Computed values

Crystal & System & Theory & Remark & Total electron-impact ionization cross section at 12 eV [Å²] & Total electron-impact ionization cross section at 15 eV [Å²] & Total electron-impact ionization cross section at 20 eV [Å²] & Total electron-impact ionization cross section at 30 eV [Å²] & Total electron-impact ionization cross section at 50 eV [Å²] & Total electron-impact ionization cross section at 70 eV [Å²] \\
\hline
gaseous PdOBr & name: bromooxopalladium & binary-encounter-Bethe (BEB) theory on G0W0 levels//ωB97X-D3(BJ) & not checked against measurements & 0.596 & 2.16 & 4.72 & 8.02 & 10.6 & 11.2 \\
gaseous SiHMe3 & name: trimethylsilane & binary-encounter-Bethe (BEB) theory on G0W0 levels//ωB97X-D3(BJ) & not checked against measurements & 0.265 & 1.60 & 4.98 & 9.62 & 13.0 & 13.5 \\
gaseous AlBrI2 & name: bromodiiodoaluminium & binary-encounter-Bethe (BEB) theory on G0W0 levels//ωB97X-D3(BJ) & not checked against measurements & 1.35 & 4.87 & 9.64 & 15.0 & 17.8 & 17.5 \\
gaseous HfHCl3 & name: trichlorohydridohafnium & binary-encounter-Bethe (BEB) theory on G0W0 levels//ωB97X-D3(BJ) & not checked against measurements & 0.0306 & 1.84 & 5.65 & 10.4 & 13.8 & 14.4 \\
gaseous GeH2Et2 & name: diethylgermane & binary-encounter-Bethe (BEB) theory on G0W0 levels//ωB97X-D3(BJ) & not checked against measurements & 0.472 & 2.31 & 6.33 & 12.0 & 16.1 & 16.7 \\
gaseous V(O)Me3 & name: trimethyloxovanadium & binary-encounter-Bethe (BEB) theory on G0W0 levels//ωB97X-D3(BJ) & not checked against measurements & 0.423 & 1.93 & 5.44 & 10.3 & 14.3 & 15.2 \\
gaseous BCl2(NHMe) & name: dichloro(methylamino)borane & binary-encounter-Bethe (BEB) theory on G0W0 levels//ωB97X-D3(BJ) & not checked against measurements & 0.234 & 1.68 & 4.84 & 9.38 & 13.1 & 13.8 \\
gaseous WF6(PMe3) & name: hexafluoro(trimethylphosphine)tungsten & binary-encounter-Bethe (BEB) theory on G0W0 levels//ωB97X-D3(BJ) & not checked against measurements & 0.136 & 0.905 & 5.17 & 12.7 & 20.0 & 22.6 \\
gaseous GaHMeCl & name: chlorohydrido(methyl)gallium & binary-encounter-Bethe (BEB) theory on G0W0 levels//ωB97X-D3(BJ) & not checked against measurements & 0.201 & 1.46 & 3.94 & 7.13 & 9.59 & 10.0 \\
gaseous AsH2(NCO) & name: (isocyanato)arsine & binary-encounter-Bethe (BEB) theory on G0W0 levels//ωB97X-D3(BJ) & not checked against measurements & 0.307 & 1.16 & 3.11 & 6.03 & 8.50 & 9.09 \\
gaseous SnF(NH2)3 & name: triamidofluorotin & binary-encounter-Bethe (BEB) theory on G0W0 levels//ωB97X-D3(BJ) & not checked against measurements & 0.466 & 1.60 & 4.20 & 8.17 & 11.7 & 12.7 \\